First-principles data

crystal & symmetry & system & functional & remark & result \\
\hline
TiMoN & I-4m2 & - & MACE-MPA-0 (machine-learned potential) & without LO-TO splitting & top optical phonon 592 cm-1 \\
(0001)-oriented 4H-germanium surface & P63/mmc & hydrogen-terminated film, 20.0 Å thick & GGA-PBE & - & distance between the film's outermost nuclei other than H 17.37 Å; shortest distance between two atoms other than H 2.479 Å \\